compound; system; functional; remark; transition-state energy relative to the isolated neutral dangling bond and gas-phase H2O [eV]
a Si dangling bond (backed by three O) near the interface of SiO2 on Si(001) (model 2); 2.6 Å into the amorphous SiO2 from interface 1, total charge 0, reaction: Si• + H2O → Si-OH + H; r2SCAN; "one path at one site in one model; the bonds that change differ from those named; not checked against measurements"; 0.16
germanium dangling bond back-bonded to three germanium atoms near the interface of GeO2 with Ge(001); 0.9 Å into the Ge from interface 1, total charge 0, reaction: Ge• + H2O → Ge-OH + H; HISS; "one path at one site in one model; the bonds that change differ from those named; the released atom ends up bonded, not free; an end point may not be fully relaxed; may include a change elsewhere in the stack; more than one step, with one saddle converged; not checked against measurements"; 1.83